Computed values

1. ilmenite-type ZnSiO$_{3}$: HSE06+BSE refractive index n at 589 nm with electron-hole interaction 1.917 [observed: ZnSiO3 (amorphous): refractive index 1.65 (at 589 nm)]
2. Sr$_{2}$TiPbO$_{6}$ (space group R-3, no. 148): G0W0+BSE refractive index n at 589 nm with electron-hole interaction 2.487
3. P4SeO7 (space group P-1), at 8 GPa: HSE06+BSE refractive index n at 589 nm with electron-hole interaction 2.285
4. BaCa5O6 (space group C2/m): HSE06+BSE refractive index n at 589 nm with electron-hole interaction 2.008
5. Mg$_{2}$HfGeO$_{6}$ (space group R3, no. 146), +3.6% strain along the [0001] axis, no transverse cell relaxation: HSE06+BSE refractive index n at 589 nm with electron-hole interaction 2.011
6. Ga$_{2}$BN$_{3}$ (space group Imm2, no. 44): G0W0+BSE refractive index n at 589 nm with electron-hole interaction 2.386
7. Xe (space group Fm-3m, no. 225), at 8 GPa: HSE06+BSE refractive index n at 589 nm with electron-hole interaction 2.012 [observed: Xe (solid, Fm-3m) at ambient pressure: refractive index 1.443 (at 546.1 nm, solid at the triple point)]
8. YSeCl (space group Pmmn, no. 59), at the lattice parameters of YSCl: HSE06+BSE refractive index n at 589 nm with electron-hole interaction 2.486